Q: What does SCAN give for W4S3Te5 in Cm (remark: doubtful: it includes the strain energy of another functional's geometry)?
A: The heat of formation is -0.27 eV/atom.

Task: estimate the DFT (r2SCAN) result for orthorhombic Ni2ThB2C in Fmmm, no. 69.
Answer: volume per atom 11.5 Å³/atom

Q: What does PET-OMat-S (machine-learned potential) give for cubic Sn3Fe8Ti4C in Pm-3m, no. 221?
A: The heat of formation is -0.03 eV/atom.

Task: estimate the DFT (r2SCAN) result for trigonal Sn2CSi9 in P3, no. 143 (remark: doubtful: it includes the strain energy of another functional's geometry).
Answer: mixing enthalpy with respect to P3 SnSi3 and P3 CSi3 27.91 meV atom⁻¹

Task: estimate the DFT (PBE) result for the (11-20) surface of Hf2Zr2CN3 in R3m (4.8 Å film).
Answer: vacuum work function 3.35 eV

Task: estimate the PET-OMat-S (machine-learned potential) result for the (100) surface of Pb2Si3C5 in C2 (15.0 Å film).
Answer: surface energy γ 1.39 J/m2

Q: What does SevenNet-0 (machine-learned potential) give for monoclinic ordered Cs1.5K0.5AgBi in Pm, no. 6 (remark: doubtful: it relaxed to a cell whose proportions differ from the given one's by over 8%)?
A: The volume per atom is 43.6 Å³/atom.

Task: estimate the optB88-vdW result for orthorhombic ordered Ga0.25Al0.75As in Amm2, no. 38 (remark: doubtful: it includes the strain energy of another functional's geometry).
Answer: heat of formation -0.53 eV/atom

Q: What does DFT (PBE) give for the (10-10) face of trigonal Ni2CoSi6 in P-3m1, no. 164 (film thickness 9.9 Å)?
A: The surface energy γ is 1.51 J/m2.

Task: estimate the DFT (PBEsol) result for the (11-20) face of trigonal ordered Ga0.5In0.5As0.5Sb0.5 in P3m1, no. 156 (film thickness 6.5 Å).
Answer: IP 5.06 eV

Q: What does DFT (LDA) give for B substituting for Zn (site 3 of 3) in Hg3Zn3S5Se in P3m1 (1 in 9) (remark: doubtful: it includes the strain energy of another functional's geometry)?
A: The substitution energy is 2.70 eV.

Q: What does optB86b-vdW give for a (001) film of MoPt (about 10 Å thick ({10-10} on the underlying hexagonal axes), with Ir for the outermost Pt)?
A: The vacuum work function is 5.26 eV.

Task: estimate the RPBE result for the (110) surface of rock-salt PbSe in Fm-3m (14.9 Å film) (remark: doubtful: it includes the strain energy of another functional's geometry).
Answer: surface energy γ 0.25 J/m2

Q: What does WC give for rutile hafnium oxide in P42/mnm, no. 136?
A: The theoretical E_g^dir is 4.000 eV.
Experiment gives HfO2 (phase not stated) a smallest direct gap of 5.9 eV.

Task: estimate the DFT (PBEsol) result for monoclinic Al2InScZn2O8 in C2/m, no. 12.
Answer: bulk modulus B_0 171 GPa

Q: What does DFT (LDA) give for trigonal Al3InSc2N6 in P31m, no. 157 (remark: doubtful: it includes the strain energy of another functional's geometry)?
A: The heat of formation is -1.45 eV/atom.